[PBEsol] Ag2CdTiTe4 in I-42m (remark: doubtful: the gap is so narrow that the bands may be inverted): harmonic mean of the directional hole effective masses = 0.674 m_e
[GFN1-xTB (tight binding)] ZnCu2Cl4 in I-42m (remark: doubtful): harmonic mean of the directional hole effective masses = 4.685 m_e
[r²SCAN+rVV10] Nb2Ca3O8 in R-3m (remark: doubtful): harmonic mean of the directional hole effective masses = 1.875 m_e
[r2SCAN] Pb3ZrSr4O12 in P-1 (remark: doubtful): harmonic mean of the directional hole effective masses = 1.027 m_e
[PBEsol] CsHSe in P2_1/m: harmonic mean of the directional hole effective masses = 0.908 m_e
[TASK] Nb2MoO8 in Cmm2: harmonic mean of the directional hole effective masses = 2.232 m_e
[LDA] sodium aluminate in P6_3/mmc, with the lattice vectors of AgAlO2: harmonic mean of the directional hole effective masses = 1.048 m_e
[r2SCAN] Mg2CdZnO4 in P-4m2: harmonic mean of the directional hole effective masses = 0.861 m_e
[r2SCAN] AgKRb4Te2H2 in I4/mmm: harmonic mean of the directional hole effective masses = 0.613 m_e
[PBEsol] RuZrLiAs in F-43m: harmonic mean of the directional hole effective masses = 0.639 m_e, G_VRH = 65.06 GPa, aggregate Young's modulus Y (VRH) = 171.3 GPa, c11 = 211.5 GPa, c12 = 127.8 GPa
[GLLB-SC] gold(I) bromide in I4_1/amd, with the lattice vectors of AuCl: harmonic mean of the directional hole effective masses = 0.367 m_e
[optPBE-vdW] KHSe in R3m: harmonic mean of the directional hole effective masses = 0.866 m_e, G_VRH = 5.90 GPa, aggregate Young's modulus Y (VRH) = 15.51 GPa, c11 = 24.56 GPa, c12 = 12.73 GPa